First-principles data

orthorhombic GaVO₃ in Pnma was studied in r²SCAN+U, where its E_form equals -2.25 eV atom⁻¹. triclinic Sr₂FeSbO₆ in P-1 was studied in r2SCAN, where its Curie–Weiss temperature equals -296 K. Within r2SCAN, tetragonal SrLa₂Si₂ in P4/mbm (remark: metallic, and in good metals electrons carry most of the heat) is found to have a K/μ of 1.54, a longitudinal wave speed c_L of 4.55 km s⁻¹, a S-wave velocity V_S of 2.69 km s⁻¹, a Debye-averaged speed of sound of 2.98 km s⁻¹, a Debye temperature T_D of 288 K and a minimum phonon thermal conductivity of 0.58 W m-1 K-1. monoclinic RbYGeSe₃ in P2₁/m was studied in r²SCAN+rVV10, where its energy spacing of the two uppermost valence bands equals 0.43 eV. monoclinic Tl₂PbZrS₄ in C2/c was studied in r²SCAN+rVV10, where its electron mass 22° off the [10−1] direction equals 0.26 m0, its b-axis electron effective mass equals 0.37 m0 and its electron mass 22° off the [101] direction equals 0.48 m0. Within r2SCAN, RbK2CuF8 in P2/m is found to have a maximum spin moment within an atomic sphere of 0.51 Bohr magnetons. Within r2SCAN, rhombohedral neodymium oxyfluoride is found to have an elastic constant C11 of 219 GPa, an elastic constant C12 of 97.8 GPa, an elastic constant C13 of 91.1 GPa, an elastic constant C33 of 204 GPa, an elastic constant C44 of 66.7 GPa and an elastic constant C14 of 12.2 GPa. Within r2SCAN, rhombohedral Pt₆Ga₈Si in R-3 is found to have a bulk modulus B of 155 GPa. Ni2O(SO4) in C2/m was studied in r²SCAN+U, where its electron density-of-states effective mass equals 14 m0, its effective conduction band density of states (300 K) equals 1.2e+21 cm⁻³, its splitting between the lowest CB and the next like-spin CB equals 0.01 eV, its hole effective mass m_h* equals 2.4 m0, its hole DOS mass m_dh equals 3.2 m0 and its valence band effective density of states N_v at room temperature equals 1.5e+20 cm⁻³. Fr2Al2Sb3 in C2/m was studied in r²SCAN+rVV10, where its mean Bader charge on francium atoms equals 0.71 e, its mean Bader charge on aluminum atoms equals 1.55 e and its mean Bader charge on antimony atoms equals -1.51 e. CsAgZnCl4 in P21/m was studied in r²SCAN+rVV10, where its energy spacing of the two uppermost valence bands equals 0.05 eV. Within r2SCAN, trigonal Rb₃Er(PO₄)₂ in P-3m1 is found to have an electron density-of-states effective mass of 0.46 m0, an effective conduction band density of states (300 K) of 7.8e+18 cm⁻³, an energy offset of the second conduction band from the first of 0.63 eV, a hole effective mass m_h* of 5.4 m0, a hole DOS mass m_dh of 12 m0 and a valence band effective density of states N_v at room temperature of 1e+21 cm⁻³. Within r2SCAN, Ca5Au2Sb in I4/mcm is found to have a total m_s (with SOC) of 0.34 μB per formula unit. rhombohedral NiRuF₆ in R-3 was studied in r²SCAN+U shifted to the HSE06 gap, where its ordinary index n_o at 589 nm (E ⊥ c) equals 1.76 and its refractive index n_c at 589 nm equals 1.79. CaIr3Si2 in P6/mmm was studied in r2SCAN, where its shear elastic modulus equals 108 GPa, its Young's modulus E equals 274 GPa, its Poisson ratio equals 0.27, its mass per unit volume equals 11.4 g/cc, its modulus of hydrostatic compression equals 195 GPa and its universal anisotropy equals 0.12. tetragonal Pd₅HgAs in P4/mmm was studied in r2SCAN, where its R(450 nm) equals 56 %, its R(550 nm) equals 60 %, its R(633 nm) equals 61 % and its R(650 nm) equals 60 %. Within r2SCAN, orthorhombic Ca₂Pt₃Ge₅ in Cmc2₁ is found to have a Pt–Ge nearest-neighbor distance of 2.47 Å, a Ca–Pt nearest-neighbor distance of 2.85 Å and a Ca–Ge nearest-neighbor distance of 2.94 Å. Within r2SCAN, rhombohedral Zr₄AsP₃ in R-3m is found to have an ε″ (interband, 3 eV) of 12 and an ε″ (interband, 5 eV) of 9.7. rhombohedral Ba₄ZrOs₃O₁₂ in R-3m was studied in r2SCAN, where its occupation n_5p per Ba atom equals 5.9, its occupied Ba 5p band center relative to the valence band maximum equals -12.99 eV, its occupation n_4d per Zr atom equals 1.9, its occupied Zr 4d band center relative to the valence band maximum equals -5.18 eV, its occupation n_5d per Os atom equals 5.7 and its occupied Os 5d band center relative to the valence band maximum equals -3.98 eV. Within r2SCAN, AcPtAl2Ge in I4mm is found to have a mean Bader atomic volume of actinium of 24.5 Å^3, a mean Bader atomic volume of platinum of 34.7 Å^3, a mean Bader atomic volume of aluminum of 9.5 Å^3 and a mean Bader atomic volume of germanium of 26.7 Å^3. rhombohedral NiSn(BO₃)₂ in R-3 was studied in r²SCAN+U, where its dE_g/dP equals 34.6 meV/GPa, its theoretical band gap volume deformation potential equals -5.87 eV, its theoretical volume deformation potential of the minimum direct band gap equals -3.91 eV, its d ln μ/d ln V of the magnetic moment μ equals -0.03 and its modulus of hydrostatic compression equals 170 GPa. Sc3NiRh2 in P4/mmm was studied in r2SCAN, where its optical absorption per unit volume of a small spherical particle in water between 400 and 700 nm equals 22 μm²/μm³ and its optical absorption per unit volume of a small spherical particle in water between 700 and 1350 nm equals 6.4 μm²/μm³. Within r2SCAN, monoclinic RbTlHg₂F₈ in P2/m is found to have an E_hull of 45 meV atom⁻¹, an energy of cohesion of 2.86 eV atom⁻¹, a mass per unit volume of 7.06 g/cc and a formation energy E_f calculated with spin–orbit coupling (SOC) of -1.943 eV atom⁻¹. triclinic Na₆GaAs₃ in P-1 was studied in r2SCAN, where its average electron effective mass equals 0.17 m0. SrMg2ZnSi in I4mm was studied in r2SCAN, where its mean Bader atomic volume of strontium equals 20.4 Å^3, its mean Bader atomic volume of magnesium equals 8.8 Å^3, its mean Bader atomic volume of zinc equals 37.0 Å^3 and its mean Bader atomic volume of silicon equals 40.6 Å^3. Within r²SCAN+rVV10 shifted to the HSE06 gap, rhombohedral K₄CeY₃Se₈ in R-3m is found to have a direct absorption edge (α = 1 μm⁻¹) of 4.77 eV, a theoretical E_onset − E_g of 1.98 eV, a direct absorption edge (α = 10 μm⁻¹) of 5.02 eV, a direct optical absorption coefficient α at λ = 589 nm of 0.00 per μm and a maximum theoretical PV efficiency for a 0.5-micrometer-thick absorber (direct absorption only) of 2.0 %. Within HSE06, monoclinic K₂NaBiF₆ in P2₁/c is found to have a theoretical bandgap energy of 6.44 eV. tetragonal La₂Zn₄GaAl₃ in P-4m2 was studied in r2SCAN, where its occupation n_5d per La atom equals 2.5, its occupied La 5d band center relative to the Fermi level equals -2.09 eV, its occupation n_4f per La atom equals 0.1, its occupied La 4f band center relative to the Fermi level equals -1.56 eV, its occupation n_3d per Zn atom equals 9.9 and its occupied Zn 3d band center relative to the Fermi level equals -7.54 eV. Within r²SCAN + spin-orbit coupling, trigonal Ca₂SnBr₆ in P-31m is found to have a spin-orbit-induced spin splitting in the valence band of 0.00 meV, a valence-band spin-splitting constant of 0.00 eV Å, a conduction band spin-splitting energy of 0.00 meV and a spin-splitting strength α in the conduction band of 0.00 eV Å. Within r2SCAN, tetragonal RhGa₃ in P4₂/mnm is found to have a Rh 4d projected DOS at the Fermi level (states/eV per Rh atom) of 0.18, a Ga 4s projected DOS at the Fermi level (states/eV per Ga atom) of 0.022 and a Ga 4p projected DOS at the Fermi level (states/eV per Ga atom) of 0.12. Within r2SCAN, orthorhombic HfZrCo₂H₆ in Amm2 is found to have a Co–H nearest-neighbor distance of 1.62 Å, a Hf–H nearest-neighbor distance of 2.12 Å and a Zr–H nearest-neighbor distance of 2.13 Å. triclinic BaCu₂P₂Se₆ in P-1 was studied in r²SCAN+rVV10, where its elastic constant C44 equals 24.9 GPa, its elastic constant C55 equals 9.2 GPa, its elastic constant C66 equals 6.6 GPa, its elastic constant C14 equals 2.0 GPa, its elastic constant C15 equals -1.9 GPa and its elastic constant C16 equals -1.7 GPa.